Simulation summary

At the r2SCAN+rVV10, against HSE06's band edges level, P on S's site in HfS2 in P-3m1 shows a photon energy at the acceptor emission maximum of 0.74 eV and a classical capture barrier of 0.28 eV. At the HSE06 level, rhombohedral CdGaPS in R3m shows a calculated lowest direct bandgap of 2.20 eV and a calculated band gap with SOC of 2.17 eV. According to r2SCAN+rVV10, orthorhombic InIr₃Te₂S₃ in P2₁2₁2₁ has a D_calc of 10.36 g cm⁻³, a decomposition energy (negative if stable) of 72 meV/atom and an E_coh per atom of 4.81 eV per atom. According to r2SCAN, orthorhombic BaSiS₃ in Pnma has a bulk modulus B0 of 40 GPa.